Q: What does r2SCAN with a full core hole give for an O atom (neighbours Ga at 1.83 Å (which has 4 O), Zn at 1.96 Å (4 O), In at 2.13 Å (6 O)) in a-InGaZnO4 cooled at a rate of 270 × 10¹² K/s (sample 1, generated by quenching, no defect introduced, smeared by 1 eV, energy axis anchored to the peak position measured for ZnO) (remark: not checked against measurements; a learned potential made the glass)?
A: The peak absorption cross section at the oxygen K edge (1st peak out of 3) is 1.19 Mb, the σ_abs at O K-edge peak 2 of 3 is 0.76 Mb and the O K-edge absorption cross section at the 3rd of 3 peaks is 0.79 Mb.

Q: What does r2SCAN with half a core hole give for an O atom (neighbours Zn at 1.98 Å (which has 4 O), In at 2.03 Å (4 O), In at 2.31 Å (7 O), In at 2.35 Å (6 O)) in amorphous indium gallium zinc oxide with an atomic ratio of In:Ga:Zn = 5:1:6 (sample 2, generated by quenching, no defect introduced, smeared by 1 eV, energy axis anchored to the peak position measured for ZnO) (remark: not checked against measurements; a learned potential made the glass)?
A: The peak absorption cross section at the oxygen K edge (1st peak out of 4) is 0.99 Mb, the σ_abs at O K-edge peak 2 of 4 is 0.84 Mb, the O K-edge absorption cross section at the 3rd of 4 peaks is 0.62 Mb and the O K-edge XAS peak cross-section (peak 4 of 4) is 0.47 Mb.

Task: estimate the r2SCAN with a full core hole result for an O atom (neighbours In at 2.09 Å (which has 5 O), In at 2.19 Å (6 O), In at 2.28 Å (6 O), In at 2.34 Å (5 O); 2.37 Å from the defect) at an O vacancy (charge +2; the missing O was bonded to 3 In and 1 Zn; nearest metals Zn at 2.1 Å, In at 2.2 Å, In at 2.5 Å, In at 2.7 Å and Zn at 3.4 Å) in indium zinc oxide (amorphous, 1 In per 1 Zn) (1 eV smearing, energy calibration from the experimental ZnO peak position) (remark: not checked against measurements; a learned potential made the glass).
Answer: peak absorption cross section at the oxygen K edge (1st peak out of 3) 1.10 Mb, σ_abs at O K-edge peak 2 of 3 0.73 Mb and O K-edge absorption cross section at the 3rd of 3 peaks 0.38 Mb

Task: estimate the r2SCAN with half a core hole result for an O atom (neighbours Zn at 1.97 Å (which has 5 O), Zn at 1.98 Å (4 O), Zn at 2.02 Å (5 O), In at 2.21 Å (6 O)) in indium zinc oxide (amorphous, 1 In per 3 Zn) (sample 1, generated by quenching, no defect introduced, smeared by 1 eV, energy axis anchored to the peak position measured for ZnO) (remark: not checked against measurements; a learned potential made the glass).
Answer: peak absorption cross section at the oxygen K edge (1st peak out of 4) 0.90 Mb, σ_abs at O K-edge peak 2 of 4 0.96 Mb, O K-edge absorption cross section at the 3rd of 4 peaks 0.93 Mb and O K-edge XAS peak cross-section (peak 4 of 4) 0.79 Mb

Task: estimate the r2SCAN with half a core hole result for an O atom (neighbours Ga at 1.89 Å (which has 4 O), Ga at 1.90 Å (3 O), Zn at 2.05 Å (4 O), Zn at 2.37 Å (4 O); 2.36 Å from the defect) at an O vacancy (charge 0; the missing O was bonded to 1 In, 1 Ga and 2 Zn; nearest metals Ga at 1.7 Å, In at 1.9 Å, Zn at 2.4 Å, Zn at 2.9 Å and Zn at 2.9 Å) in amorphous indium gallium zinc oxide with an atomic ratio of In:Ga:Zn = 3:1:2 (1 eV smearing, energy calibration from the experimental ZnO peak position) (remark: not checked against measurements; a learned potential made the glass; includes a lasting rearrangement of the glass).
Answer: peak absorption cross section at the oxygen K edge (1st peak out of 3) 1.24 Mb, σ_abs at O K-edge peak 2 of 3 1.30 Mb and O K-edge absorption cross section at the 3rd of 3 peaks 0.45 Mb

Task: estimate the r2SCAN with half a core hole result for an O atom (neighbours Ga at 1.92 Å (which has 5 O), In at 2.12 Å (5 O), In at 2.22 Å (5 O), In at 2.43 Å (6 O)) in amorphous In-Ga-Zn oxide (In:Ga:Zn = 10:1:1) (defect-free, quenched sample 2, 1 eV broadening, energy scale calibrated to ZnO's measured peak) (remark: not checked against measurements; a learned potential made the glass).
Answer: peak absorption cross section at the oxygen K edge (1st peak out of 2) 1.05 Mb and σ_abs at O K-edge peak 2 of 2 1.01 Mb

Task: estimate the r2SCAN with a full core hole result for an O atom (neighbours Ga at 1.83 Å (which has 5 O), Ga at 1.83 Å (5 O), Ga at 1.95 Å (5 O)) in Ga2O3 (amorphous) (sample 1, generated by quenching, no defect introduced, smeared by 1 eV, energy axis anchored to the peak position measured for ZnO) (remark: not checked against measurements; a learned potential made the glass).
Answer: peak absorption cross section at the oxygen K edge (1st peak out of 4) 1.23 Mb, σ_abs at O K-edge peak 2 of 4 0.75 Mb, O K-edge absorption cross section at the 3rd of 4 peaks 0.73 Mb and O K-edge XAS peak cross-section (peak 4 of 4) 0.52 Mb

Task: estimate the r2SCAN with a full core hole result for an O atom (neighbours In at 2.09 Å (which has 6 O), In at 2.14 Å (6 O), In at 2.15 Å (5 O), Zn at 2.15 Å (5 O)) in amorphous indium gallium zinc oxide with an atomic ratio of In:Ga:Zn = 2:2:1 (sample 2, generated by quenching, no defect introduced, smeared by 1 eV, energy axis anchored to the peak position measured for ZnO) (remark: not checked against measurements; a learned potential made the glass).
Answer: peak absorption cross section at the oxygen K edge (1st peak out of 2) 1.23 Mb and σ_abs at O K-edge peak 2 of 2 0.85 Mb

Q: What does r2SCAN with a full core hole give for an O atom (neighbours In at 2.06 Å (which has 5 O), In at 2.13 Å (6 O), In at 2.15 Å (5 O); 2.97 Å from the defect) at an O vacancy (charge +2; the missing O was bonded to 1 In and 2 Ga; nearest metals In at 2.1 Å, Ga at 2.6 Å, Ga at 2.7 Å, Zn at 3.2 Å and In at 3.3 Å) in amorphous In-Ga-Zn oxide (In:Ga:Zn = 2:1:1) (1 eV broadening, energy scale calibrated to ZnO's measured peak) (remark: not checked against measurements; a learned potential made the glass)?
A: The peak absorption cross section at the oxygen K edge (1st peak out of 3) is 0.90 Mb, the σ_abs at O K-edge peak 2 of 3 is 0.94 Mb and the O K-edge absorption cross section at the 3rd of 3 peaks is 0.41 Mb.

Q: What does r2SCAN with a full core hole give for an O atom (neighbours Ga at 1.90 Å (which has 4 O), Zn at 1.97 Å (4 O), Zn at 2.00 Å (4 O), Zn at 2.13 Å (5 O)) in amorphous indium gallium zinc oxide with an atomic ratio of In:Ga:Zn = 2:1:2 (sample 3, generated by quenching, no defect introduced, smeared by 1 eV, energy axis anchored to the peak position measured for ZnO) (remark: not checked against measurements; a learned potential made the glass)?
A: The peak absorption cross section at the oxygen K edge (1st peak out of 2) is 1.32 Mb and the σ_abs at O K-edge peak 2 of 2 is 0.92 Mb.

Task: estimate the LAK with a full core hole on r2SCAN geometries result for an O atom (neighbours Zn at 1.95 Å (which has 5 O), Zn at 1.96 Å (4 O), Zn at 2.07 Å (4 O), In at 2.20 Å (4 O); 3.38 Å from the defect) at an O vacancy (charge 0; the missing O was bonded to 2 In and 2 Zn; nearest metals Zn at 1.7 Å, In at 1.7 Å, In at 2.3 Å, Zn at 3.0 Å and Ga at 3.5 Å) in amorphous indium gallium zinc oxide with an atomic ratio of In:Ga:Zn = 1:1:2 (1 eV smearing, energy calibration from the experimental ZnO peak position) (remark: not checked against measurements; a learned potential made the glass; the structure isn't a minimum in HSE06).
Answer: peak absorption cross section at the oxygen K edge (1st peak out of 3) 1.28 Mb, σ_abs at O K-edge peak 2 of 3 0.56 Mb and O K-edge absorption cross section at the 3rd of 3 peaks 0.52 Mb

Task: estimate the LAK with a full core hole on r2SCAN geometries result for an O atom (neighbours Ga at 1.86 Å (which has 4 O), Zn at 2.12 Å (4 O), In at 2.16 Å (5 O), Zn at 2.18 Å (4 O); 2.54 Å from the defect) at an O vacancy (charge +2; the missing O was bonded to 1 In, 1 Ga and 2 Zn; nearest metals In at 2.3 Å, Zn at 2.4 Å, Zn at 2.5 Å, Ga at 3.1 Å and Zn at 3.2 Å) in amorphous indium gallium zinc oxide with an atomic ratio of In:Ga:Zn = 4:1:1 (1 eV smearing, energy calibration from the experimental ZnO peak position) (remark: not checked against measurements; a learned potential made the glass; includes a lasting rearrangement of the glass).
Answer: absorption cross-section at the only O K-edge peak 1.09 Mb